- AlZr6C4 [P2_1/m, #11], neutral Al vacancy, 44-atom cell, from the pure elements: MACE-MPA-0 (machine-learned potential) formation energy 1.53 eV
- YLaSeS [R3m, #160], neutral S vacancy, 28-atom cell, from the pure elements: DFT-PBEsol formation energy 4.81 eV
- Ga2Au8Mg [P-1, #2], neutral Mg antisite on the Ga site, 33-atom cell, from the pure elements: PET-OMat-S (machine-learned potential) formation energy -1.10 eV
- ruthenium (Ru) [R-3m, #166], neutral Ru vacancy (site 2 of 2), 36-atom cell, from the pure elements: SOGGA (remark: doubtful: it includes the strain energy of another functional's geometry) formation energy 3.29 eV
- RhIrMo2 [Pmm2, #25], neutral Mo vacancy (site 2 of 2), 32-atom cell, from the pure elements: DFT-HSE06 (remark: doubtful: it includes the strain energy of another functional's geometry) formation energy 3.49 eV
- Ni9PtMn2 [Cmmm, #65], neutral Ni vacancy (site 3 of 4), 24-atom cell, from the pure elements: SevenNet-l3i5 (machine-learned potential) formation energy 1.21 eV
- RhLaGe2 [Cmcm, #63], neutral La vacancy, 32-atom cell, from the pure elements: DFT-PBEsol formation energy 4.75 eV
- CoNi2Sb [P4/mmm], neutral Sb vacancy, 32-atom cell, from the pure elements: r2SCAN+rVV10 formation energy 1.51 eV
- Ni11YSi [C2/m, #12], neutral Y antisite on the Ni site (next to 12 Ni, 1 Si and 1 Y), 26-atom cell, from the pure elements: DFT (LDA) (remark: doubtful: it includes the strain energy of another functional's geometry) formation energy -1.60 eV
- plutonium ditelluride (PuTe2) [P4/nmm, #129], neutral Te vacancy (8-fold site), 24-atom cell, Te-rich: DFT-PBEsol formation energy 0.46 eV
- Ti2Mn4Al3 [P-3m1], neutral Ti-on-Al antisite (next to 8 Mn and 6 Ti), 36-atom cell, from the pure elements: BEEF-vdW (remark: doubtful: it includes the strain energy of another functional's geometry) formation energy 0.50 eV
- Pd4CaSr2Sb3 [P-4m2, #115], neutral Pd vacancy (site 2 of 3), 30-atom cell, from the pure elements: DFT-PBEsol formation energy 1.01 eV
- PdSc2Mg2 [I4/mmm, #139], neutral Mg antisite on the Pd site, 25-atom cell, from the pure elements: PET-OMAD-S (machine-learned potential) formation energy 1.80 eV
- Pt5Ag7 [Pm], neutral Pt-on-Ag antisite (site 3 of 7), 36-atom cell, Pt-rich: DFT-HSE06 (remark: doubtful: it includes the strain energy of another functional's geometry) formation energy 0.09 eV
- In3CuAg12 [P4/mmm, #123], neutral O interstitial, 32-atom cell, from the pure elements: SevenNet-0 (machine-learned potential) formation energy -0.52 eV
- VPt2Pd6 [Fmmm], neutral Pd vacancy (next to 8 Pd, 2 Pt and 2 V), 27-atom cell, from the pure elements: BEEF-vdW (remark: doubtful: it includes the strain energy of another functional's geometry) formation energy 0.90 eV
- Cu3P [P63cm], neutral Cu vacancy (site 3 of 4), 24-atom cell, P-rich: DFT-PBEsol formation energy -0.22 eV
- Ge7Si5 [Pm, #6], neutral Ge vacancy (site 6 of 7), 24-atom cell, Si-rich: MACE-MPA-0 (machine-learned potential) formation energy 2.67 eV
- Zr2ScBa3O9 [P-3m1, #164], neutral Ba antisite on the Zr site, 30-atom cell, from the pure elements: DFT-r2SCAN (remark: doubtful: it includes the strain energy of another functional's geometry) formation energy 8.09 eV
- Co5RuWNb [Pmm2, #25], neutral W vacancy, 32-atom cell, from the pure elements: DFT-r2SCAN formation energy 3.57 eV
- Rh2TiSi [I4/mmm, #139], neutral Ti vacancy, 32-atom cell, from the pure elements: DFT-r2SCAN formation energy 2.44 eV
- Mg4Sn3Ge3O16 [P3m1], neutral Mg vacancy (site 2 of 4), 26-atom cell, from the pure elements: DFT-r2SCAN formation energy 10.50 eV
- NiMnSe2 [P-3m1, #164], neutral Se vacancy, 36-atom cell, from the pure elements: DFT-PBEsol formation energy 1.98 eV
- WV3Ta2 [R-3m, #166], neutral vanadium antisite on the W site, 24-atom cell, from the pure elements: DFT-PBEsol formation energy 0.23 eV
- MoCs2F6 [P-3m1, #164], neutral H interstitial, 27-atom cell, from the pure elements: DFT-PBEsol formation energy 0.88 eV
- AlAg3 [C2/c, #15], neutral Ag vacancy (next to 9 Ag and 3 Al), 32-atom cell, Ag-rich: DFT-HSE06 (remark: doubtful: it includes the strain energy of another functional's geometry) formation energy 0.65 eV
- In5Ga2AsSb6 [Cm], neutral Sb vacancy (site 1 of 6), 42-atom cell, from the pure elements: DFT-PBEsol (remark: doubtful) formation energy 1.81 eV
- VTiW2O8 [P2/m, #10], neutral O vacancy (next to 2 Ti and 1 W), 24-atom cell, from the pure elements: DFT-HSE06 (remark: not the ground state; doubtful: it includes the strain energy of another functional's geometry) formation energy 5.71 eV
- TiLu2O5 [C2/c, #15], neutral O vacancy (site 2 of 3), 32-atom cell, from the pure elements: DFT-r2SCAN formation energy 6.62 eV
- Cd3Mg3S2Se4 [Cm, #8], neutral Mg vacancy (site 2 of 3), 36-atom cell, from the pure elements: DFT (LDA) (remark: doubtful: it includes the strain energy of another functional's geometry) formation energy 5.54 eV
- Cu3Si2 [R-3m, #166], neutral Si vacancy, 35-atom cell, Si-rich: DFT-PBEsol formation energy 0.43 eV
- Ni3Mg2B [R-3m, #166], neutral B antisite on the Ni site, 24-atom cell, from the pure elements: AM05 (remark: doubtful: it includes the strain energy of another functional's geometry) formation energy 1.03 eV